DFT results

When a surface O atom (bonded to 2 H and Hf; donating an H bond to O; level with the adsorbate-free surface's top heavy atom) beside reacted HfCl4 (split into Cl3Hf (on Hf and O) and Cl (on Hf)) on hydroxylated m-HfO2(-111) with terminal and bridging OH coverages of 2.3 and 2.3 nm⁻² (θ = 0.76 nm⁻²) is calculated with r2SCAN on r2SCAN+rVV10 geometries (remark: other products may be lower), the Bader atomic charge q(O) in the electronic ground state is -1.30 e and the Bader atomic charge q(O) in the core-hole final state, hole charge counted is -0.85 e. When the reaction SiCl* + H* → HCl* + Si* on Si-terminated ZrSi2(021) (axes c < a < b) is calculated with r2SCAN+rVV10//rev-vdW-DF2 (remark: not checked against measurements), the reaction energy with each species adsorbed separately is 1.77 eV. When Ru_B in cubic boron monophosphide is calculated with HSE06 (remark: less sure for a partly filled d or f shell), the (+/0) level relative to the valence band maximum is 1.16 eV, the (+/0) level's depth below the conduction band minimum is 0.80 eV, the (0/-) level relative to the valence band maximum is 1.64 eV and the (0/-) level's depth below the conduction band minimum is 0.32 eV. When N on O's site in amorphous Ga2O3 (at an O site originally bonded to Ga at 1.82 Å, Ga at 1.84 Å, Ga at 1.89 Å, Fermi level at the conduction band minimum, against ½N2 and ½O2) is calculated with HISS (remark: a learned potential made the glass; not checked against measurements, and a related check on crystals missed; one site in one model), the formation energy in charge state +1 is 6.31 eV and the formation energy in charge state -1 is 3.07 eV. We ran r²SCAN on O at the Σ9 symmetric tilt grain boundary with [1-10] tilt axis and (114) habit plane in fcc Cu (lowest-energy interstitial site, one solute atom per 1.08 nm²) (remark: this method missed its lab check) and found that its E_seg relative to an interstitial site in bulk Cu (negative if bound) is -0.69 eV. When vanadium at the zinc position in wurtzite zinc monoxide (charge +2, spin 1/2, about Cs symmetry, nucleus: Zn with 4 O at 1.94 to 2.10 Å, 3.28 Å from the atom with the most spin, mean of 4 alike) is calculated with HSE06 (remark: the isotropic part lacks core polarization), the ⁶⁷Zn Fermi contact parameter a is 4.24 MHz and the b(⁶⁷Zn) (hyperfine convention A∥ = a + 2b) is 0.32 MHz. When the SnBr3 + F⁻ channel of DEA to gaseous SnFBr3 is calculated with r2SCAN-D4//ωB97X-D3(BJ) (remark: not checked against measurements), the thermodynamic energy threshold E_thr at 0 K is 1.17 eV. When a single Si adatom on the Hf-terminated surface of the CuAl2-type Hf2Si(110) slab (surface reconstructed within the as-cleaved cell, lowest-energy structure found) is calculated with RPBE (remark: the same calculation in r2SCAN missed its lab check on pure metals' adatoms; this form of the face wouldn't be stable in equilibrium; the path runs obliquely to this direction), the migration energy along [1-1-1] is 0.90 eV, the E_f + E_m, diffusion ∥ [1-1-1], stoichiometric, 300 °C is 1.09 eV, the migration energy perpendicular to [1-1-1] is 0.90 eV and the activation energy Q for diffusion transverse to [1-1-1], formation plus migration, at exact stoichiometry and 300 °C is 1.09 eV. We ran B2GP-PLYP-D3(BJ)//ωB97X-D3(BJ) on the gas-phase dissociative electron attachment e⁻ + InMe(NiPr2) → InMe⁻ + NiPr2 (remark: not checked against measurements) and found that its thermodynamic energy threshold E_thr at 0 K is 0.97 eV. We ran r2SCAN-D4/SMD//B3LYP-D4 with 12 explicit outer waters on the complexation equilibrium [Mn(H2O)6]²⁺ + SO4²⁻ ⇌ [Mn(SO4)(H2O)5] + H2O in water (ligand, in any protonation state: sulfate) (remark: the same calculation in ωB97M-V/SMD missed its lab check; the method's mean absolute error on like measurements is 1.9 log units) and found that its log₁₀ K_bind (25 °C) is 4.4. When an ordered monolayer of the sulfonic acid C12H26O3S (R-SO3H → RSO3* + H*, R = dodecyl, H* on a surface anion) on bare m-WO3(001) surface is calculated with BEEF-vdW on rev-vdW-DF2 geometries (remark: this kind of calculation missed its lab check; at one density or more, protons moved, so the layer isn't quite the equation's product), the surface coverage giving the lowest energy per molecule, out of 1.84 and 3.69 is 1.84 molecules/nm². When the gas-phase abstraction BBr3 + SiH3 → BBr2 + SiH3Br is calculated with transition-state theory with Eckart tunneling on r2SCAN-D4//ωB97X-D3(BJ), the log10 of the high-pressure-limit rate constant (cm³ molecule⁻¹ s⁻¹) at 100 °C is -16.1, the log10 of the high-pressure-limit rate constant (cm³ molecule⁻¹ s⁻¹) at 200 °C is -15.6, the log10 of the high-pressure-limit rate constant (cm³ molecule⁻¹ s⁻¹) at 300 °C is -15.2 and the log10 of the high-pressure-limit rate constant (cm³ molecule⁻¹ s⁻¹) at 400 °C is -14.9. When a C atom (bonded to 3 H and C) of intact adsorbed BuNH2 on clean Mo(110) (θ = 0.89 nm⁻²) is calculated with RPBE ΔSCF on r2SCAN+rVV10 geometries (remark: not checked against measurements; the hole is probably overscreened in this small cell), the core-level C 1s binding-energy shift (relative to C bonded to 3 H and C in gaseous BuNH2, after adding the adsorbate-free surface's work function) is -1.10 eV. When gaseous LaMe2(OH) (name: hydroxodimethyllanthanum) is calculated with r2SCAN-D4//ωB97X-D3(BJ) (remark: not checked against measurements), the IE_v is 7.52 eV, the adiabatic ionization energy (AIE) is 6.91 eV, the electron affinity at the fixed neutral geometry is 0.55 eV, the adiabatic electron affinity E_ea is 0.61 eV and the E(neutral) − E(anion) at the anion's equilibrium geometry is 0.66 eV. When the Si-terminated tetragonal WSi2(112) surface with one Si atom at 0.5 Å depth replaced by O (O moves off-site on relaxation) is calculated with BEEF-vdW on rescaled rev-vdW-DF2 geometries (remark: the same calculation in rev-vdW-DF2 missed its lab check on pure metals), the formation energy of substitutional O on the Si site relative to H2O(g) − H2(g) and Si(s) is 0.03 eV and the energy of segregation from the corresponding site 4.4 Å deep to this site (negative if favorable) is -3.55 eV. When a Si dangling bond (backed by two Si and one O) near the interface of HfO2 on Si(001) (0.6 Å into the Si from interface 2, the lower (001) face of Si against HfO2, total charge 0, reaction: Si• + NH3 → Si-NH2 + H) is calculated with r²SCAN (remark: one path at one site in one model; the bonds that change differ from those named; the released atom ends up bonded, not free; only H's modes are counted; not checked against measurements), the zero-point energy of the transition state minus that of the reactant state, with hydrogen is -0.237 eV, the zero-point energy of the transition state minus that of the reactant state, with deuterium is -0.167 eV, the ZPVE correction to the reverse reaction barrier with H is -0.062 eV, the zero-point vibrational energy correction to the reverse activation barrier, deuterium isotope is -0.044 eV, the zero-point energy of the products minus that of the reactants, with hydrogen is -0.175 eV and the zero-point energy correction to the reaction energy, with deuterium is -0.123 eV.